First-principles data

| Formula | Case | Method | Remark | Result |
|---|---|---|---|---|
| Si$_{0.5}$Ge$_{0.5}$(100)-(2×1), with one H on each dimer atom | etch step (*Ge)2(*SiH)GeH + H2O(g) → (*Ge)2(*SiH)Ge(OH) + H2(g) (H2O replacing H), 1.22 nm² cell | HSE06-D3(BJ)//r²SCAN+rVV10 | r2SCAN+rVV10 missed its lab check on barriers; one random arrangement of the alloy | ΔE‡ relative to the adsorbed state 1.80 eV; transition state energy with respect to the separated reactants 1.57 eV; activation energy of the reverse reaction, measured from the adsorbed products 1.54 eV; effective activation energy E$_{a}$,eff (largest uphill climb from any state to a later one, desorption included) 1.80 eV |
| clean (110) surface of tungsten | reaction [C2H3O2]* + MoCl5 → Cl* + [C2H3O2]MoCl4* at a full inhibitor layer of acetic acid (bound by AcOH → C2H3O2* + ½ H2; 7.4 per nm²), less one molecule per cell,, 1.48 nm² cell, gas at 10 Pa | transition-state theory on r²SCAN+rVV10 | not checked against measurements; an upper limit; each molecule is taken to wait as the bound ion; from a constrained structure, not a true saddle; the adsorbed precursor is ionized, so this holds only at about one per cell; the true top may be higher; with estimated vibrations | base-10 logarithm of the Arrhenius A factor for reaction from the adsorbed precursor state in s⁻¹ at 400 °C 11.4; log10 of the surface reaction rate constant relative to the adsorbed state, k in s⁻¹, T = 400 °C -10.3 |